DFT results

WRh2Pt6 (space group P42/mnm) | r2SCAN | B_0 282 GPa
PSn3Y5 (space group #193) | r2SCAN | B_0 68 GPa